diffusion of the Al interstitial or interstitialcy along the Σ19 (331)[1-10] symmetric tilt grain boundary in diamond-cubic Si (charge +1) was studied in HSE06 (remark: not checked against measurements; no finite-size charge correction), where its migration barrier (along [1-10]) equals 0.71 eV and its migration barrier (along [11-6]) equals 1.93 eV.
gaseous GeI (name: iodogermylidyne radical) was studied in binary-encounter-Bethe (BEB) theory on Hartree-Fock orbitals with an ωB97M-V threshold (remark: not checked against measurements), where its peak total electron-impact ionization cross section equals 9.80 Å² and its electron energy at the peak of the ionization cross section equals 49 eV.
Within ωB97M-V//ωB97X-D3(BJ), gaseous YI2(OH) (name: hydroxodiiodoyttrium) is found to have a Y 5s share of the extra electron's orbital in the relaxed anion of 42 %, a Y 4d share of the extra electron's orbital in the relaxed anion of 34 %, a share of the extra electron's orbital in the relaxed anion that lies outside the free atoms' occupied shells of 21 % and a root-mean-square radius of the extra electron's orbital in the relaxed anion of 2.2 Å.
An O atom (bonded to 1 Ga and 2 Zn; 3.10 Å from the defect) at interstitial H (charge -1; as H on metal; nearest metals Ga at 1.6 Å, Zn at 1.9 Å, Zn at 2.6 Å, Ga at 2.7 Å and Ga at 3.1 Å) in non-crystalline In–Ga–Zn oxide with [In]:[Ga]:[Zn] = 1:3:6 was studied in HSE06 on r²SCAN geometries (remark: such values missed their lab check; a learned potential made the glass; usually not the lowest form at this charge), where its quadrupole coupling C_Q of ¹⁷O equals 4.44 MHz.
An O atom (bonded to C, and to Cu of the surface) of intact adsorbed HCOOH on clean Cu(111) (1.14 nm⁻² coverage) was studied in r²SCAN ΔSCF on r²SCAN+rVV10 geometries, where its core-level O 1s binding energy (from the Fermi level, calibrated to one measured line) equals 532.27 eV.
anatase-structured TiO2 ((112) layer biaxially strained by 0%, I41/amd space group) was studied in r²SCAN+rVV10 (remark: not checked against measurements), where its mean bond length of Ti equals 1.945 Å, its shortest bond of Ti equals 1.929 Å, its effective coordination number of Ti equals 6, its largest displacement of Ti from its ideal site equals 0.00 Å and its largest displacement of O from its ideal site equals 0.00 Å.
polar orthorhombic (Pca21) HfO2 with Gd on 6.25% of the cation sites, Ce on 3.12% of the cation sites and compensating vacancies on 1.56% of the O sites (stress-free, one quasi-random Hf29Gd2CeO63 cell, uniform polarization reversal through the tetragonal structure) was studied in r²SCAN+rVV10 (remark: 4f levels left out), where its volume per cation site (at the transition state) equals 33.73 Å³ and its computed band gap (at the transition state) equals 2.49 eV.
Within optB88-vdW//rev-vdW-DF2, the dissociation of adsorbed RhCl into adsorbed Rh and Cl on Rh(111) (remark: the same calculation in rev-vdW-DF2 missed its lab check) is found to have an activation barrier from the adsorbed reactant of 0.26 eV.